According to rVV10, VHfBr<sub>6</sub> (space group P-31m) has a formation energy per atom of -1.47 eV per atom.
According to MACE-MPA-0 (machine-learned potential), AlGa<sub>2</sub>B<sub>2</sub>N<sub>5</sub> (space group Cm) has a formation energy per atom of -0.74 eV per atom.
At the optB88-vdW level, MoSi<sub>2</sub>C<sub>3</sub> (space group P3m1) shows a formation energy per atom of 0.06 eV per atom.
According to PET-MAD-S 1.6 (machine-learned potential), VLi<sub>3</sub>Te<sub>4</sub> (space group P-43m) has a formation energy per atom of -0.76 eV per atom.
At the HSE06 level, RuCaN (space group P4<sub>2</sub>/mmc) shows a formation energy per atom of -0.42 eV per atom.
According to HSE06, AlGa<sub>2</sub>InAs<sub>4</sub> (space group C2/m) has a formation energy per atom of -0.06 eV per atom.
According to PET-MAD-S 1.6 (machine-learned potential), Ga<sub>3</sub>AlNb<sub>4</sub>Zr<sub>4</sub> (space group Amm2) has a formation energy per atom of -0.47 eV per atom.
According to r²SCAN+D4, Na<sub>3</sub>AsS<sub>4</sub> (space group I-43m) has a formation energy per atom of -0.97 eV per atom.